DFT results

At the r²SCAN+rVV10 level, a loss peak (mostly the O-H stretch of weakly hydrogen-bonded OH bonded to Ga) in the infrared difference spectrum (after less before, reacting groups only, field normal to the surface, 20 cm-1 line width) of the step O-H* + SiMe3(NMe2) → O-SiMe3* + HNMe2 on amorphous InGaZnO4 with 6.9 OH/nm² (1.2 nm² per periodic cell) (remark: such values missed their lab check in r2SCAN+rVV10; one small patch, and a learned potential made the glass; the product may have lower forms) shows a harmonic wavenumber of 3688 cm-1.
At the r²SCAN+rVV10 level, the band of the bend of CH bonded to two C and Hf (the 5th highest in wavenumber of 6 such; 2 modes per cell) at the reacting site before the step O-Hf(C5H5)(NMe2)(OH)* + H2O → O-Hf(C5H5)(OH)2* + HNMe2 (earlier: HfCp(NMe2)3 binds at O-H and loses NMe2 as HNMe2, then H2O replaces the grafted group's NMe2 with OH, releasing HNMe2) on (101) surface of α-cristobalite SiO2 with 4.9 Q³ silanols/nm² (1.6 nm² per periodic cell) (remark: such values missed their lab check in r2SCAN+rVV10) shows a harmonic wavenumber (intensity-weighted mean) of 919 cm-1 and a harmonic wavenumber with D in place of H of 741 cm-1.
At the rev-vdW-DF2 level, the band of the C-C stretch of CH bonded to two C and Ru (the lower in wavenumber of 2 such; one mode per cell) at the reacting site after the step RuCp2 → Ru(C5H5)* + C5H5* on pristine Mo(110) (1.1 nm² per periodic cell) (remark: such values missed their lab check in r2SCAN+rVV10; the product may have lower forms) shows a harmonic wavenumber of 1105 cm-1.
At the r²SCAN+rVV10 level, a gain peak (mostly the antisymmetric C-H stretch of CH3 bonded to N) in the infrared difference spectrum (after less before, reacting groups only, field normal to the surface, 20 cm-1 line width) of the step Si-H* + Mo(NtBu)2(NMe2)2 → Si-Mo(NtBu)2(NMe2)* + HNMe2 on Si(100)-(2×1), with one H on each dimer atom (1.2 nm² cell) (remark: the product may have lower forms) shows a harmonic wavenumber of 3014 cm-1.
According to RPBE at r²SCAN's lattice, the H_i-Ti_Hf associate in baddeleyite-type HfO2 (charge 0, C1 symmetry, local vibrational mode: the 3rd highest of 3, a bend or wag of H across its bond to O) (remark: may lie within the host's longitudinal optical band) has a harmonic wavenumber of 853 cm-1.
According to r2SCAN, the Li_Mg-B_Mg associate in rock-salt MgO (charge 0, Cs symmetry, local vibrational mode: the highest of 4) (remark: its lab check passed, but had no case like this) has a harmonic wavenumber of 1203 cm-1 and a harmonic wavenumber (¹⁰B in place of ¹¹B at the defect's B) of 1247 cm-1.
According to PBEsol, the band of the antisymmetric Mo-F stretch of F bonded to Mo (the lower in wavenumber of 2 such; one mode per cell) at the reacting site after the step MoF6 → MoF5* + F* on bare Ir(111) (1.0 nm² cell) (remark: such values missed their lab check in r2SCAN+rVV10; the product may have lower forms) has a harmonic wavenumber of 640 cm-1.
According to rev-vdW-DF2, the band of the symmetric Mo-Cl stretch of Cl bonded to Mo and Ru (one mode per cell) at the reacting site after the step MoCl3* → MoCl2* + Cl* (earlier: MoCl5 dissociates at its bond to Cl, then the fragment gives Cl to the face) on pristine Ru(0001) (1.0 nm² per periodic cell) (remark: such values missed their lab check in r2SCAN+rVV10; other bonds also changed, which the equation doesn't show; the product may have lower forms) has a harmonic wavenumber of 297 cm-1.
According to r2SCAN, the Be_Ga-As_N associate in wurtzite GaN (space group P6_3mc) (charge +1, Cs symmetry, local vibrational mode: the 5th highest of 7, in a phonon gap) (remark: its lab check passed, but had no case like this; the structure may be metastable in r2SCAN; the structure changed as it relaxed) has a harmonic wavenumber of 493 cm-1 and a harmonic wavenumber (¹⁵N in place of ¹⁴N at an N 1.71 Å from the defect's Be) of 486 cm-1.
According to PBEsol, the band of the Al-O stretch of OH bonded to two Al (one mode per cell) at the reacting site after the step O-H* + SiMe3Cl → O-SiMe3* + HCl on (0001)-oriented α-Al2O3 with a hydroxylated surface (15.3 bridging OH sites/nm²) (1.4 nm² per periodic cell) (remark: such values missed their lab check in r2SCAN+rVV10; the product may have lower forms; less sure, as it couples to atoms that were held) has a harmonic wavenumber of 645 cm-1.
At the r²SCAN+rVV10 level, a gain peak (mostly the antisymmetric C-H stretch of CH3 bonded to C; the lower in wavenumber of 2 such) in the infrared difference spectrum (after less before, reacting groups only, field normal to the surface, 20 cm-1 line width) of the step Ru(dmbd)(CO)3 → Ru(dmbd)(CO)2* + CO* (dmbd = 2,3-dimethylbutadiene) on pristine W(110) (1.1 nm² per periodic cell) (remark: such values missed their lab check in r2SCAN+rVV10; the product may have lower forms) shows a harmonic wavenumber of 3038 cm-1.
At the RPBE at r²SCAN's lattice level, the Si_Ga-Cd_Ga associate in cubic GaP (charge 0, Cs symmetry, local vibrational mode: the highest of 3, mainly a stretch of P-Si) shows a harmonic wavenumber (64-site cell, one k-point) of 477 cm-1.
According to r2SCAN, the Si_Y-Al_Y associate in cubic Y2O3 (space group Ia-3) (charge +1, C1 symmetry, local vibrational mode: the highest of 5, mainly a stretch of O-Si) (remark: its lab check passed, but had no case like this) has a harmonic wavenumber of 831 cm-1, a harmonic wavenumber (³⁰Si in place of ²⁸Si at the defect's Si) of 819 cm-1 and a harmonic wavenumber (¹⁸O in place of ¹⁶O at an O 1.66 Å from the defect's Si) of 812 cm-1.
According to rev-vdW-DF2, the band of the symmetric N-H stretch of NH2 bonded to Si (one mode per cell) at the reacting site after the step Ru(chd)(CO)3 → Ru(chd)(CO)2* + CO (chd = 1,3-cyclohexadiene) on β-Si3N4(0001) (NH2: 6.0 nm⁻², NH: 6.0 nm⁻²) (1.5 nm² per periodic cell) (remark: such values missed their lab check in r2SCAN+rVV10; the product may have lower forms) has a harmonic wavenumber of 3371 cm-1.
According to r²SCAN+rVV10, the band of the skeletal bend at Hf bonded to Ge and three N (mixed with the skeletal bend at N bonded to two C and Hf; torsion of CH3 bonded to N; one mode per cell) at the reacting site after the step Ge-H* + Hf(NMe2)4 → Ge-Hf(NMe2)3* + HNMe2 on Ge(111), with one H on each top Ge atom (1.2 nm² cell) (remark: the product may have lower forms) has a harmonic wavenumber of 320 cm-1 and a harmonic wavenumber with D in place of H of 294 cm-1.
At the rev-vdW-DF2 level, the band of the O-H stretch of OH bonded to three La (3 modes per cell) at the reacting site before the step O-H* + HfCl4 → O-HfCl3* + HCl on hydroxyl-covered (0001) facet of hexagonal-phase La2O3 (10.0 OH/nm²) (1.2 nm² per periodic cell) (remark: such values missed their lab check in r2SCAN+rVV10; one of several forms of this termination) shows a harmonic wavenumber (intensity-weighted mean) of 3689 cm-1.
According to HSE06 at r²SCAN's lattice, Cu on Ga's site next to O on As's site in zinc-blende GaAs (space group F-43m) (charge -1, C3v symmetry, local vibrational mode: the only one, 2-fold degenerate) has a harmonic wavenumber (64-site cell, one k-point) of 403 cm-1.
According to r2SCAN, a pair made of vanadium at the Si position and antisite Si on the C sublattice in 4H-SiC (4H polytype, charge +3, Cs symmetry, local vibrational mode: the 2nd highest of 4, mostly of atoms other than the defect's Si, in a phonon gap) (remark: its lab check passed, but had no case like this) has a harmonic wavenumber of 695 cm-1.
At the HSE06 at r²SCAN's lattice level, the P_Ge-Al_Ge associate in quartz-type GeO2 (charge 0, C1 symmetry, local vibrational mode: the 3rd highest of 12, mainly a stretch of O-P) (remark: its lab check passed, but had no case like this) shows a harmonic wavenumber of 1078 cm-1.
According to r²SCAN+rVV10, the band of the antisymmetric C-H stretch of CH3 bonded to Si (4 modes per cell) at the reacting site after the step SiMe3(NMe2) → SiMe3* + NMe2* on bare β-Ga2O3(010) (1.4 nm² cell) (remark: such values missed their lab check in r2SCAN+rVV10; the product may have lower forms) has a harmonic wavenumber (intensity-weighted mean) of 3080 cm-1, an anharmonic wavenumber (Morse estimate) of 2951 cm-1 and a harmonic wavenumber with D in place of H of 2277 cm-1.
According to rev-vdW-DF2, the band of the Si-O stretch of O bonded to Al and Si (mixed with the Al-O stretch of O bonded to Al and Si; one mode per cell) at the reacting site after the step O-H* + SiMe3(NMe2) → O-SiMe3* + HNMe2 on saturated AlN(10-10) with one Al–OH bond per topmost Al and one N–H bond per topmost N (0.9 nm² per periodic cell) (remark: the product may have lower forms) has a harmonic wavenumber of 997 cm-1.
At the r²SCAN+rVV10 level, the band of the C-C stretch of CH bonded to two C and Rh (mixed with the bend of CH bonded to two C and Rh; the highest in wavenumber of 3 such; 2 modes per cell) at the reacting site after the step RuCp2 → Ru(C5H5)* + C5H5* on bare Rh(111) (1.0 nm² cell) (remark: such values missed their lab check in r2SCAN+rVV10; the product may have lower forms) shows a harmonic wavenumber (intensity-weighted mean) of 1301 cm-1 and a harmonic wavenumber with D in place of H of 1245 cm-1.
According to r²SCAN+rVV10, the band of the Mo-Cl stretch of Cl bonded to Mo (one mode per cell) at the reacting site after the step MoO2Cl2 → MoO2Cl* + Cl* on bare cubic bixbyite In2O3(111) (1.8 nm² per periodic cell) (remark: such values missed their lab check in r2SCAN+rVV10; other bonds also changed, which the equation doesn't show; noisy force constants; the product may have lower forms) has a harmonic wavenumber of 454 cm-1.